- MoPt in P4/mmm: DFT-r2SCAN lowest q = 0 optical phonon frequency ν_opt (minus sign if imaginary) 130.0 cm⁻¹
- Cr3InN in Pm-3m: MACE-MPA-0 (machine-learned potential) lowest q = 0 optical phonon frequency ν_opt (minus sign if imaginary) 34.09 cm⁻¹
- ZrGa2-type TiAl2, ε_[001] = +1.5%, uniaxial: MEAM (force field) lowest q = 0 optical phonon frequency ν_opt (minus sign if imaginary) 188.2 cm⁻¹
- ordered Sn0.5Ge0.5O2, atomically thin sheet: PBE+D3(BJ) lowest q = 0 optical phonon frequency ν_opt (minus sign if imaginary) 114.5 cm⁻¹
- NdAl2BO6 in R32: MACE-MPA-0 (machine-learned potential) (remark: not the ground state) lowest q = 0 optical phonon frequency ν_opt (minus sign if imaginary) -71.32 cm⁻¹
- Co3NiFe8 in Pm-3m: PET-OMat-S (machine-learned potential) lowest q = 0 optical phonon frequency ν_opt (minus sign if imaginary) 108.0 cm⁻¹
- ordered Ga0.5Al1.5O3 in R-3: DFT-PBEsol lowest q = 0 optical phonon frequency ν_opt (minus sign if imaginary) 172.7 cm⁻¹, mean high-frequency relative permittivity 3.401, orientationally averaged refractive index in the long-wavelength limit 1.844, birefringence (ne − no) -0.083
- ordered CsI0.5Br0.5 in Fm-3m, (001)-plane biaxial strain: +0.8%: DFT-PBE lowest q = 0 optical phonon frequency ν_opt (minus sign if imaginary) 42.70 cm⁻¹
- YCd3 in Fm-3m, under 4 GPa: DFT-r2SCAN lowest q = 0 optical phonon frequency ν_opt (minus sign if imaginary) 109.8 cm⁻¹
- AlBN2 in P3m1: DFT-PBEsol lowest q = 0 optical phonon frequency ν_opt (minus sign if imaginary) 301.5 cm⁻¹, mean high-frequency relative permittivity 4.936, orientationally averaged refractive index in the long-wavelength limit 2.222, birefringence (ne − no) 0.004
- BN in Fmm2, -3.6% (010) biaxial strain, out-of-plane dimension fixed: rev-vdW-DF2 lowest q = 0 optical phonon frequency ν_opt (minus sign if imaginary) 715.0 cm⁻¹
- TaHfN in P4/nmm: PET-OMAD-S (machine-learned potential) lowest q = 0 optical phonon frequency ν_opt (minus sign if imaginary) 65.77 cm⁻¹
- ordered AlP0.75As0.25 in Cm, (001)-plane biaxial strain: +2.4%: DFT-PBE lowest q = 0 optical phonon frequency ν_opt (minus sign if imaginary) 96.97 cm⁻¹, mean high-frequency relative permittivity 8.603, orientationally averaged refractive index in the long-wavelength limit 2.933
- Be2RuPt in P4/mmm: r²SCAN+rVV10 lowest q = 0 optical phonon frequency ν_opt (minus sign if imaginary) 116.2 cm⁻¹
- FePt2 in I4/mmm: DFT-r2SCAN lowest q = 0 optical phonon frequency ν_opt (minus sign if imaginary) 82.40 cm⁻¹
- ordered V3Si0.5Ge0.5 in P-6m2: PET-OMAD-S (machine-learned potential) lowest q = 0 optical phonon frequency ν_opt (minus sign if imaginary) -105.8 cm⁻¹